Simulation summary

| formula | symmetry | case | functional | result |
|---|---|---|---|---|
| GeSb2Te4 | - | sheet, -2% uniaxial strain along a shortest lattice vector | GGA-PBEsol | ⟨dNN⟩ 2.932 Å; vertical distance between the top and bottom atoms 10.99 Å; d_min(Ge–first shell) 2.775 Å; longest Ge–X distance (X = first-shell neighbor) 2.801 Å; in-plane transverse strain 0.473 % |
| WAu3 | Pmmn | +1.5% uniaxial strain along [010], other dimensions held | r²SCAN | ⟨dNN⟩ 2.772 Å; d_min(W–first shell) 2.788 Å; longest W–X distance (X = first-shell neighbor) 3.054 Å |
| Cu2GeSSe2 | Cmc2_1 | +2.25% shear deformation between [100] and [010] | HSE06 | ⟨dNN⟩ 2.313 Å; d_min(Cu–first shell) 2.305 Å; longest Cu–X distance (X = first-shell neighbor) 2.471 Å |
| Sr3W2N6 | I4/mmm | using the Ca3W2N6 cell parameters | r²SCAN | ⟨dNN⟩ 2.052 Å; first-shell ⟨d⟩ at the Sr site 2.534 Å |
| Sr2Pt4AgAs3 | P-4m2 | using the Sr2Pt4AgSb3 cell parameters | r²SCAN | ⟨dNN⟩ 2.793 Å; first-shell ⟨d⟩ at the As site 2.660 Å |
| V2OH2F2 | C2/c | +2.4% shear deformation between [010] and [001] | HSE06 | ⟨dNN⟩ 1.847 Å; d_min(O–first shell) 1.757 Å; longest O–X distance (X = first-shell neighbor) 1.758 Å |
| C4H6Se4 | P21/c | - | r²SCAN+D3(BJ) | ⟨dNN⟩ 1.354 Å; first-shell ⟨d⟩ at the Se site 1.892 Å |
| Ba2Al2O5 | P4/mmm | on the lattice of Ba2Sc2O5 | HSE06 | ⟨dNN⟩ 2.170 Å; average nearest-neighbor distance at the 5-coordinate Al site 2.037 Å |